Simulation summary

Task: estimate the GGA-PBEsol result for Sr2MgZn [Fm-3m].
Answer: elastic constant C44 19.71 GPa, Poisson's ratio (Hill average) 0.242, longitudinal speed of sound in a polycrystal 3.490 km/s, transverse speed of sound in a polycrystal 2.035 km/s and elastic Debye temperature 212.9 K

Q: What does r²SCAN give for BeS$_{3}$SeZn$_{3}$ [R3m]?
A: The mean electron effective mass is 0.26 m_e.

Q: What does SevenNet-l3i5 (machine-learned potential) give for the neutral zinc vacancy (V$_{Zn}$) in Ca$_{2}$Pd$_{3}$Zn [R$\bar{3}$m] (relative to the pure elements, supercell of 24 atoms)?
A: The formation energy is 1.54 eV.

Q: What does r²SCAN+D3(BJ) give for a 2D sheet of S$_{2}$SnTe$_{2}$Zr [Pm] (2 monolayers) (remark: doubtful)?
A: The cleavage energy is 0.34 J/m2.